Computed values

Crystal, Symmetry, System, Method, Remark, E_form [eV per atom], lab value
SnPbTeSe, Cm, -, SevenNet-0 (machine-learned potential), doubtful, -0.44, -
GaMn2NNi, "P4/mmm, No. 123", -, DFT (r2SCAN), doubtful: it includes the strain energy of another functional's geometry, -0.27, -
CGaGeNb, "P3m1, No. 156", -, PET-OMat-S (machine-learned potential), -, 0.51, -
Al3As2N, "P3m1, No. 156", -, PET-MAD-S 1.6 (machine-learned potential), -, -0.54, -
Co2GeSi, "P21, No. 4", -, DFT (LDA), doubtful: it includes the strain energy of another functional's geometry, -0.47, -
PbSc2, "P63/mmc, No. 194", -, PW91, doubtful: it includes the strain energy of another functional's geometry, -0.34, -
CHf2N4Zr3, "R-3m, No. 166", -, DFT (r2SCAN), -, -1.85, -
HfO6Pb2Sn, "P4/mmm, No. 123", -, DFT (PBE), -, -1.96, -
BaCaZr2O6, P4/mmm, -, DFT (LDA), -, -3.78, -
SeTaTe3W, "P3m1, No. 156", -, vdW-DF, doubtful: it includes the strain energy of another functional's geometry, -0.05, -
Cu2O2Pb, "C2/c, No. 15", -, SevenNet-l3i5 (machine-learned potential), -, -0.71, -
AgAuCu2Sn2, "I4mm, No. 107", -, PET-OMat-S (machine-learned potential), -, -0.04, -
thenardite (Na2O4S), -, -, PBE+D3(BJ), -, -1.93, formation enthalpy -1387.1 kJ/mol (298.15 K)
RuPdSi2, P21, -, DFT (PBEsol), -, -0.65, -
CoGe, "P63/mmc, No. 194", -, DFT (PBE), doubtful: it includes the strain energy of another functional's geometry, -0.13, -
TaSbO5, Pm, -, DFT (PBE), doubtful: it includes the strain energy of another functional's geometry, -2.02, -
HfNSiTi, "R3m, No. 160", -, LAK, doubtful: it includes the strain energy of another functional's geometry, -0.96, -
N6Sc5Y, "Pmmm, No. 47", -, DFT (PBE), doubtful: it includes the strain energy of another functional's geometry, -2.09, -
N2OZr2, "Cc, No. 9", -, MACE-MPA-0 (machine-learned potential), -, -2.08, -
Fe3TeO6, R3, -, DFT (PBEsol), -, -1.09, -
MoReS2Se2, "P-6m2, No. 187", -, PBE+D3(BJ), -, -0.52, -
SmRuSi, P4/nmm, -, DFT (PBE), -, -0.70, -
TaWS4, -, sheet, DFT (PBEsol), -, -1.00, -
B4N3P, "P-6m2, No. 187", -, PBE+D3(BJ), -, -0.26, -